Calculated properties

DFT-r2SCAN predicts that Cu$_3$ScO$_6$ (space group #65) has a c-axis hole mass m$_h$,c of 1.3 mₑ, an effective mass of holes in the a direction of 1.8 mₑ and a b-axis hole mass m$_h$,b of 2.7 mₑ. DFT-r2SCAN gives KAm(SO$_4$)$_2$ (space group #2) a m*$_h$ (4° off [10−1]) of 21 mₑ and an effective hole mass at 7 degrees from the direction perpendicular to the a–c plane of 50 mₑ. DFT-r2SCAN predicts that YZr2N3 (space group I4/mmm) has a second-order elastic constant C$_{11}$ of 424 GPa, a second-order elastic constant C$_{12}$ of 150 GPa, a second-order elastic constant C$_{13}$ of 104 GPa, a second-order elastic constant C$_{33}$ of 472 GPa, a second-order elastic constant C$_{44}$ of 147 GPa and a second-order elastic constant C$_{66}$ of 186 GPa. DFT-r2SCAN gives BaRh$_2$Zn (space group #160) a wavelength of the reflectance dip of 440 nm and a reflectance at the local minimum of the reflection spectrum of 44 %. DFT-r2SCAN gives Fr$_2$Mg$_3$H$_8$ (space group #12) a cell volume per atom of 17.4 Å³/atom. DFT-r2SCAN gives Pd$_8$BiP$_2$ (space group #12) an abs. cross section per particle volume (small sphere in water, 400–700 nm) of 20 μm²/μm³ and an abs. cross section per particle volume (small sphere in water, 700–1350 nm) of 5.7 μm²/μm³. DFT-r2SCAN gives Pd$_8$Cu$_2$Bi (space group #12) an E$_{form}$ of -0.13 eV per atom. r2SCAN+rVV10 predicts that Rb2AgHgCl6 (space group P21/c) has a cell volume per atom of 28.0 Å³/atom. DFT-r2SCAN gives Sn$_4$SbAs$_5$ (space group #139) (remark: metallic, and in good metals electrons carry most of the heat) a K/μ of 1.77, a v$_l$ of 4.33 km/s, a v$_t$ of 2.46 km/s, a mean sound velocity v$_m$ of 2.73 km/s, a Debye temp. of 282 K and a minimum phonon thermal conductivity of 0.62 W/mK. r2SCAN+U gives KSrCeCl$_6$ (space group #163) an E$_{form}$ of -2.62 eV per atom. DFT-r2SCAN predicts that Sc2MgAu6 (space group C2/m) has a magnitude of e²qQ/h at the Mg site of 1.72 MHz and a Mg NQR frequency ν$_{NQR}$ (highest line) of 0.465 MHz. r2SCAN+U predicts that V$_3$Mo(PO$_4$)$_6$ (space group #1) has a distance between the nearest phosphorus and oxygen atoms of 1.51 Å, a distance between the nearest vanadium and oxygen atoms of 1.81 Å and a distance between the nearest molybdenum and oxygen atoms of 1.97 Å. DFT-r2SCAN predicts that Ti$_2$FeIr$_9$ (space group #123) has a plasma frequency of 4.98 eV, an rms band velocity at the Fermi level of 4.25 ×10⁵ m/s, a bulk resistivity × electron mean free path of 9.52 ×10⁻¹⁶ Ω m², a plasma frequency along the direction where it is lowest of 4.34 eV, a maximum plasma energy ħω_p of 5.28 eV and a product of bulk resistivity and mean free path (ρ$_{0λ}$) along the optimal axis of 8.55 ×10⁻¹⁶ Ω m². DFT-r2SCAN gives Ca$_2$Ir$_2$Si$_2$B (space group #12) an unscreened intraband plasma energy of 3.25 eV, a minimum Drude plasma frequency over polarization directions of 2.00 eV, an energy of the lowest plasmon mode of 17.07 eV, a solar-weighted absorptance of an optically thick sample of 54 %, a daylight transmittance of a 10 nm film of 37 % and a hyperbolic bandwidth of 0.00 eV. DFT-r2SCAN gives SrIr2GeSi (space group I4mm) a wavelength of the reflectance dip of 460 nm and a reflectance at the local minimum of the reflection spectrum of 35 %. r2SCAN+U gives HgV$_2$(P$_2$O$_7$)$_2$ (space group #2) a bulk modulus K of 69 GPa.